Within PBEsol, Hf4C2AsSe [P-6m2, No. 187] is found to have a ΔHf of -1.15 eV atom⁻¹.

Within HSE06, Pt4AlGa3Ge4 [P-43m] is found to have a calculated electronic band gap of 0.00 eV.

Hf4RhIn [P4/mmm, No. 123] was studied in vdW-DF2, where its ΔHf equals -0.32 eV atom⁻¹.

TaMoCo2 [Pmmm, No. 47] was studied in MACE-MPA-0 (machine-learned potential), where its shear modulus (VRH average) equals 75.04 GPa, its E_Hill equals 203.5 GPa, its νH equals 0.356, its aggregate compressional wave velocity VP equals 5.277 km/s, its polycrystalline transverse sound velocity equals 2.494 km/s and its Debye temperature from elastic constants equals 350.2 K.